First-principles data

crystal & space group & system & functional & lattice parameter along the a axis [Å] & length of lattice vector c [Å] & density ρ [g/cc] & mean nearest-neighbour (NN) spacing [Å] & shortest Sc–neighbor distance in the first coordination shell [Å] & longest Sc–neighbour distance in the first coordination sphere [Å] \\
\hline
ScGe3O6H3 & R3m & at 3 GPa & r2SCAN & 11.14 & 4.592 & 3.650 & 1.403 & 2.009 & 2.231 \\